AM05 gives ScBiO4 (C2/c) (on the lattice of YBiO4) a theoretical smallest direct gap of 0.791 eV.

DFT (PBEsol) gives MgRh$_{3}$Zr$_{2}$ (P4/mmm) a bulk modulus of 146 GPa.

DFT (PBEsol) gives Fe$_{3}$Ga (Immm) (ε = +2% along [010], all other strain components zero) (remark: without LO-TO splitting) a top optical phonon of 298 cm⁻¹.

r2SCAN meta-GGA predicts that thallium hexafluorophosphate (R-3) (remark: doubtful: two programs disagree under PBEsol) has a birefringence (extraordinary less ordinary index) of 0.027.

HSEsol predicts that Li3TaSe3S (Cm) has a lowest optical phonon at the zone centre (negative if imaginary) of 57.39 cm⁻¹.

HSE06 hybrid DFT predicts that As$_{2}$CaCu$_{4}$ (R-3m) (remark: without LO-TO splitting) has a top optical phonon of 205 cm⁻¹.

DFT (PBEsol) gives OSc$_{6}$Y$_{2}$ (Fm-3m) a Poisson's ratio (Hill average) of 0.403.

MACE-MPA-0 (machine-learned potential) predicts that ZrWTiN2 (Cc) has a lowest optical phonon at the zone centre (negative if imaginary) of 48.21 cm⁻¹.

r²SCAN+D3(BJ) predicts that F$_{4}$S$_{3}$SeZn$_{4}$ (P1) (remark: without LO-TO splitting) has a top optical phonon of 525 cm⁻¹.

DFT (PBEsol) predicts that AgGeNO (Pmmn) (remark: without LO-TO splitting) has a top optical phonon of 842 cm⁻¹.

r2SCAN meta-GGA predicts that Pt<sub>2</sub>Te<sub>2</sub>SeS (Pm, no. 6) has a density of 9.125 g/cm³, a mean distance to the nearest neighbour of 2.553 Å, a lattice constant a of 5.324 Å, a lattice constant b of 3.864 Å, a lattice constant c of 6.690 Å and a β of the conventional cell of 90.22 °.

SevenNet-0 (machine-learned potential) gives BrClH$_{2}$K$_{4}$ (P2/m) (at 6 GPa) a volume of 22.8 Å³ per atom.

DFT-LDA gives HgNa$_{2}$Te$_{2}$ (I4/mmm) an energy of formation of -0.49 eV per atom.

r2SCAN meta-GGA predicts that HgNiSi$_{2}$Y (I-4m2) has a lattice constant a of 4.076 Å, a lattice constant c of 10.40 Å, a density of 7.775 g/cm³ and a mean distance to the nearest neighbour of 2.543 Å.

DFT-LDA gives As$_{2}$SSn$_{2}$Te$_{4}$ (P-3m1) (constrained to the Sn$_{2}$Sb$_{2}$STe$_{4}$ lattice) a lowest optical phonon at the zone centre (negative if imaginary) of -60.28 cm⁻¹.

SCAN0 gives Ba$_{2}$BiO$_{6}$Sc (R-3) (remark: doubtful) a theoretical band gap of 4.85 eV.